Computed values

HSE predicts that Mn replacing Sc in Bi1 Ru1 Sc2 in P4/mmm (site fraction 1/16) (remark: doubtful: it includes the strain energy of another functional's geometry) has a substitution energy of 1.09 eV.
r²SCAN predicts that a (010)-oriented surface of Hg2 Mg1 S3 in Imm2 (6.1 Å thin film) has a VBM depth below vacuum of 6.22 eV.